Calculated properties

When orthorhombic AmLiO2 (Pnma, orthorhombic) is calculated with DFT-r2SCAN, the total DOS at the Fermi energy calculated with SOC is 0.54 per eV per atom.
When tetragonal CoHf4P (P4/mcc, tetragonal) is calculated with DFT-r2SCAN, the total DOS at the Fermi energy calculated with SOC is 0.80 per eV per atom and the E_coh (SOC) is 5.97 eV per atom.
When rhombohedral Cu2Mg2Sn2Sr (R-3m, rhombohedral) is calculated with DFT-r2SCAN, the total DOS at the Fermi energy calculated with SOC is 0.23 per eV per atom.
We ran DFT-r2SCAN on tetragonal P2Pd7Sb (I4/mmm, tetragonal) and found that its total DOS at the Fermi energy calculated with SOC is 0.49 per eV per atom.
When cubic MgPtZn4 (F-43m, cubic) is calculated with DFT-r2SCAN, the total DOS at the Fermi energy calculated with SOC is 0.08 per eV per atom and the E_coh (SOC) is 2.49 eV per atom.
We ran DFT-r2SCAN on Zr2Ti2BiSb (I4mm) and found that its total DOS at the Fermi energy calculated with SOC is 0.44 per eV per atom.
We ran DFT-r2SCAN on tetragonal Ni2Pt3Rh (P4/mmm, tetragonal) and found that its total DOS at the Fermi energy calculated with SOC is 1.06 per eV per atom and its E_coh (SOC) is 5.06 eV per atom.
We ran DFT-r2SCAN on orthorhombic Ag5Au2Bi (Immm, orthorhombic) and found that its total DOS at the Fermi energy calculated with SOC is 0.26 per eV per atom.
We ran DFT-r2SCAN on monoclinic MnPt8Rh2 (C2/m, monoclinic) and found that its total DOS at the Fermi energy calculated with SOC is 1.29 per eV per atom and its E_coh (SOC) is 5.17 eV per atom.
When monoclinic Au2Ho7Te2 (C2/m, monoclinic) is calculated with DFT-r2SCAN (remark: 4f levels left out), the total DOS at the Fermi energy calculated with SOC is 0.60 per eV per atom.
When orthorhombic MoSn3Ti12 (Pmmm, orthorhombic) is calculated with DFT-r2SCAN, the total DOS at the Fermi energy calculated with SOC is 0.72 per eV per atom.
We ran DFT-r2SCAN on Ca2Pd3AuIn2 (P3m1) and found that its total DOS at the Fermi energy calculated with SOC is 0.43 per eV per atom.
When orthorhombic F2NaO2Re (Cmcm, orthorhombic) is calculated with DFT-r2SCAN, the total DOS at the Fermi energy calculated with SOC is 0.18 per eV per atom.
We ran DFT-r2SCAN on hexagonal AgAuIn3PtY3 (P-6, hexagonal) and found that its total DOS at the Fermi energy calculated with SOC is 0.36 per eV per atom.
When trigonal Ta2W (P-3m1, trigonal) is calculated with DFT-r2SCAN, the total DOS at the Fermi energy calculated with SOC is 0.99 per eV per atom and the E_coh (SOC) is 7.60 eV per atom.
We ran DFT-r2SCAN on ZrFe4Sb (F-43m) and found that its total DOS at the Fermi energy calculated with SOC is 0.21 per eV per atom.
When rhombohedral BiCu3F12Rb2 (R-3m, rhombohedral) is calculated with DFT-r2SCAN, the total DOS at the Fermi energy calculated with SOC is 0.06 per eV per atom.
When orthorhombic Au5Y2Zn5 (Pmmm, orthorhombic) is calculated with DFT-r2SCAN, the total DOS at the Fermi energy calculated with SOC is 0.43 per eV per atom.
We ran DFT-r2SCAN on orthorhombic CaIrSi (Pnma, orthorhombic) and found that its total DOS at the Fermi energy calculated with SOC is 0.41 per eV per atom and its E_coh (SOC) is 5.21 eV per atom.
When rhombohedral Eu2IS (R-3m, rhombohedral) is calculated with r²SCAN+rVV10, the total DOS at the Fermi energy calculated with SOC is 0.35 per eV per atom.
We ran DFT-r2SCAN on hexagonal Cu2HfSn (P63/mmc, hexagonal) and found that its total DOS at the Fermi energy calculated with SOC is 0.21 per eV per atom.
When tetragonal O6SbScTa (P42nm, tetragonal) is calculated with DFT-r2SCAN, the total DOS at the Fermi energy calculated with SOC is 0.16 per eV per atom.
When Cs2NpIr3O12 (R-3m) is calculated with DFT-r2SCAN, the total DOS at the Fermi energy calculated with SOC is 0.50 per eV per atom.
We ran DFT-r2SCAN on tetragonal GeMgRa (P4/nmm, tetragonal) and found that its total DOS at the Fermi energy calculated with SOC is 0.07 per eV per atom.
We ran r²SCAN+rVV10 on orthorhombic Ba2BiGaSb (Pmmn, orthorhombic) and found that its total DOS at the Fermi energy calculated with SOC is 0.40 per eV per atom.
We ran DFT-r2SCAN on monoclinic Pd4Pt7Sb (C2/m, monoclinic) and found that its total DOS at the Fermi energy calculated with SOC is 1.18 per eV per atom.
We ran DFT-r2SCAN on hexagonal Hf6In2Pt (P-62m, hexagonal) and found that its total DOS at the Fermi energy calculated with SOC is 0.73 per eV per atom.
When La2Y3ScTe6 (C2/m) is calculated with r²SCAN+rVV10, the total DOS at the Fermi energy calculated with SOC is 0.65 per eV per atom.
When Fe2Ta11Se8 (Pnnm) is calculated with DFT-r2SCAN, the total DOS at the Fermi energy calculated with SOC is 0.41 per eV per atom.
When tetragonal MnPt2Ti (P4/mmm, tetragonal) is calculated with DFT-r2SCAN, the total DOS at the Fermi energy calculated with SOC is 0.76 per eV per atom and the E_coh (SOC) is 5.39 eV per atom.
When tetragonal Au5InSi (P4/mmm, tetragonal) is calculated with DFT-r2SCAN, the total DOS at the Fermi energy calculated with SOC is 0.30 per eV per atom.
When orthorhombic Ag5Au6Zn (Cmmm, orthorhombic) is calculated with DFT-r2SCAN, the total DOS at the Fermi energy calculated with SOC is 0.28 per eV per atom.